amorphous In2O3/ZrO2-doped SnO2 (7.5 mol% In2O3 and 6.5 mol% ZrO2) by DFT-r2SCAN (remark: a learned potential made the glass) -> static relative permittivity 13.9
a-Y2O3-SiO2-Lu2O3-HfO2 (molar ratio 29.7:31.9:15.2:23.2) by DFT-r2SCAN (remark: a learned potential made the glass) -> static relative permittivity 14.4
a-SiO2-CaO-P2O5 (molar ratio 56:34.1:9.9) by DFT-r2SCAN (remark: a learned potential made the glass) -> static relative permittivity 6.64
a-Si0.9B0.1O0.47N0.99 by DFT-r2SCAN (remark: a learned potential made the glass) -> static relative permittivity 7.00
a-ZrO2-BaO-Al2O3 (molar ratio 79.4:14.8:5.8) by DFT-r2SCAN (remark: a learned potential made the glass) -> static relative permittivity 22.1
a-Ge47Se30Te23 by DFT-r2SCAN (remark: a learned potential made the glass) -> static relative permittivity 23.3
a-Al2O3-SiO2-HfO2-TiO2 (molar ratio 30.7:27.5:24.8:17) by DFT-r2SCAN (remark: a learned potential made the glass) -> static relative permittivity 10.1
amorphous In53Ga37Zn10 oxide by DFT-r2SCAN (remark: a learned potential made the glass) -> static relative permittivity 13.5
a-Al2O3-HfO2-BaO (17.2 mol% HfO2 and 10.3 mol% BaO, balance Al2O3) by DFT-r2SCAN (remark: a learned potential made the glass) -> static relative permittivity 10.6
a-Se60Ge28Sb12 by DFT-r2SCAN (remark: a learned potential made the glass) -> static relative permittivity 17.2
a-Se54Si25Ag21 by DFT-r2SCAN (remark: a learned potential made the glass) -> static relative permittivity 10.5
a-HfO2-ZrO2-TiO2 (35 mol% ZrO2 and 6 mol% TiO2, balance HfO2) by DFT-r2SCAN (remark: a learned potential made the glass) -> static relative permittivity 20.0
amorphous Hf47Al32La21 oxide by DFT-r2SCAN (remark: a learned potential made the glass) -> static relative permittivity 17.0
a-HfO2-Ga2O3-ZrO2 (molar ratio 77.5:15.6:6.9) by DFT-r2SCAN (remark: a learned potential made the glass) -> static relative permittivity 17.0
amorphous Sn73Al27 oxide by DFT-r2SCAN (remark: a learned potential made the glass) -> static relative permittivity 13.2
a-In2O3-SnO2-ZrO2 (molar ratio 37:39.7:23.3) by DFT-r2SCAN (remark: a learned potential made the glass) -> static relative permittivity 15.7
amorphous Zr50Te50 oxide by DFT-r2SCAN (remark: a learned potential made the glass) -> static relative permittivity 18.6
a-In0.64Zn0.24Ga0.12O1.38 by DFT-r2SCAN (remark: a learned potential made the glass) -> static relative permittivity 16.1
a-Si0.47La0.28Al0.25O0.96N0.52 by DFT-r2SCAN (remark: a learned potential made the glass) -> static relative permittivity 14.2
a-As34Te27Se20Ge19 by DFT-r2SCAN (remark: a learned potential made the glass) -> static relative permittivity 15.1
amorphous Ti64Nb36 oxide by DFT-r2SCAN (remark: a learned potential made the glass) -> static relative permittivity 30.4
amorphous Hf56Si29Sc15 oxide by DFT-r2SCAN (remark: a learned potential made the glass) -> static relative permittivity 13.2
a-Zr0.54Si0.18Sr0.16Hf0.12O1.08N0.51 by DFT-r2SCAN (remark: a learned potential made the glass) -> static relative permittivity 20.4
a-Nb2O5-Ga2O3-TiO2 (14 mol% Ga2O3 and 13.1 mol% TiO2, balance Nb2O5) by DFT-r2SCAN (remark: a learned potential made the glass) -> static relative permittivity 21.7